- VSi2 (#70), under biaxial strain of -1.5% in the (100) plane: PBEsol (remark: without LO-TO splitting) highest optical phonon frequency at Γ 501 1/cm
- BeO (P42/mnm): r2SCAN+D3(BJ) static k value 6.7 [experiment: BeO (P63mc): static permittivity 6.8 (ceramic, at 1 MHz)]
- Rb2PdF5 (#123): HSE06 mean atomic volume 20.2 A^3/atom
- RbCsAu4P2 (#119): evGW0@r2SCAN calculated lowest direct band-gap energy E_dir 1.350 eV
- TaWMoC3 (#146): r2SCAN N(E) within ~0.2 eV of E_F 0.450 states/eV per atom, directionally averaged bare plasma frequency 4.551 eV, ω_p (basal plane) 4.749 eV, Drude plasma energy ħω_p along the c axis 4.127 eV, ρ_0λ averaged over transport directions 10.96 10⁻¹⁶ Ω m², ρλ perpendicular to the c-axis 10.34 10⁻¹⁶ Ω m²
- ScCu2GaO4 (#164): PBEsol single-crystal elastic constant C33 441.0 GPa, single-crystal elastic constant C44 24.39 GPa, Poisson's ratio from the Hill-averaged bulk and shear moduli 0.350, polycrystalline P-wave velocity 6.427 km/s, polycrystalline transverse sound velocity 3.089 km/s, Debye temperature (elastic) 455.1 K
- Ni4AuAl3 (P4/mmm): TPSS calculated band gap 0.00 eV
- Cs3H2F (P-3m1): PBEsol single-crystal elastic constant C13 9.69 GPa, single-crystal elastic constant C33 22.42 GPa, single-crystal elastic constant C44 11.18 GPa, Poisson's ratio from the Hill-averaged bulk and shear moduli 0.247, polycrystalline P-wave velocity 2.498 km/s, polycrystalline transverse sound velocity 1.448 km/s
- AlN (#216), [110] axis strained uniaxially by -3%: MEAM (force field) E_strain 6.530 meV/atom, uniaxial tensile stress (negative in compression) -7.041 GPa
- CrMnAl (#107): r2SCAN mean atomic volume 11.8 A^3/atom
- In3BSbAs3 (Amm2): LDA mean atomic volume 24.7 A^3/atom
- LuTlSe2 (#166): PET-OMAD-S (machine-learned potential) bulk elastic modulus 41 GPa
- Y2PdAg (#123), under biaxial strain of +2% in the (110) plane: optPBE-vdW (remark: doubtful) avg. Fermi velocity v_F 4.549 10⁵ m/s, E_strain 5.984 meV/atom
- MgAg2SiTe4 (#121): PBEsol m_e* 0.09 m₀
- Sc2ZrTiAu8 (I4/mmm): PET-OMat-S (machine-learned potential) single-crystal elastic constant C44 58.82 GPa, Poisson's ratio from the Hill-averaged bulk and shear moduli 0.335, polycrystalline P-wave velocity 3.806 km/s, polycrystalline transverse sound velocity 1.898 km/s, Debye temperature (elastic) 240.2 K
- In2Ga2AsSbP2 (#6), pressure: 2 GPa: HSE06 lowest zone-centre optic mode frequency (negative when imaginary) 46.71 1/cm